compound, system, method, remark, Bader charge of O (ground state) [e], "Bader charge of O (with the core hole, counting its charge) [e]", adsorbate's gain of Bader electrons with the core hole (which overstates the charge transfer)
"SiO2(101) (α-cristobalite, single SiOH: 4.9 nm⁻²)", "O atom (in C2H4O; bonded to C, and to Si of the surface) of reacted MeCHO (turned into C2H5O2 (with OH from the slab, on Si)), at a coverage of 0.61/nm²", r²SCAN on r²SCAN+rVV10 geometries, other products may be lower, -1.42, -0.80, 0.26